| Compound | Space group | Functional | Result |
|---|---|---|---|
| SmYbSe₃ | Cmcm, No. 63 | r2SCAN+rVV10 | plasma frequency 0.60 eV; rms Fermi velocity 1.29 ×10⁵ m/s; resistivity times mean free path 258 ×10⁻¹⁶ Ω m²; lowest plasma frequency 0.44 eV; highest plasma frequency 0.76 eV; resistivity times mean free path along best axis 197 ×10⁻¹⁶ Ω m² |
| CaMg₁₄MnO₁₆ | Pmmm, No. 47 | r2SCAN+U | mean Bader charge (Ca) 1.47 e; mean Bader charge (Mg) 1.74 e; mean Bader charge (Mn) 1.46 e; mean Bader charge (O) -1.71 e |
| copper aluminium ditelluride | I4̄2d, No. 122 | r2SCAN+rVV10 | electrons per atom (filled shells, Cu 3d) 9.8; band centre from the valence band top (filled shells, Cu 3d) -2.12 eV; electrons per atom (filled shells, Al 3p) 1.8; electrons per atom (filled shells, Te 5s) 1.7; band centre from the valence band top (filled shells, Te 5s) -11.83 eV; electrons per atom (filled shells, Te 5p) 4.5 |
| Rb₂MoOCl₅ | I4mm, No. 107 | r2SCAN+U+rVV10 | mean electron mass 5.50 m_e |
| Cs₄Au₂BiSb | Amm2, No. 38 | DFT-HSE06 | theoretical band gap 1.65 eV |
| Gd₃NSe₃ | Pnma, No. 62 | DFT-r2SCAN | energy of formation -2.09 eV/atom |
| Mn3O2F4 | P42/mnm | r2SCAN+U | shear modulus 40.0 GPa; Young's modulus 106 GPa; Poisson ratio 0.33; density 4.25 g/cm³; hydrostatic bulk modulus 97.6 GPa; universal anisotropy index 4.0 |
| PbPaCl₆ | P3̄1c, No. 163 | r2SCAN+rVV10 | energy of formation -1.95 eV/atom |